{"formula": "Ba2Pd3As3", "sg": "Immm", "xc": "r²SCAN", "energy of formation [eV/atom]": -0.9}
{"formula": "Mn2STe", "sg": "I-42d", "xc": "LDA", "remark": "not the ground state", "net moment [μB/atom]": 2.4}
{"formula": "hafnium zirconium tantalum selenide (HfZr2TaSe8)", "sg": "P2/m", "case": "+2.4% uniaxial strain along [100]", "xc": "r²SCAN+D3(BJ)", "longest distance from Se to its first shell of neighbours [Å]": 2.726, "mean transverse strain [%]": -0.436}
{"formula": "Hg2MgSeTe2", "sg": "P3m1", "xc": "PET-MAD-S 1.6 (machine-learned potential)", "bulk modulus [GPa]": 41}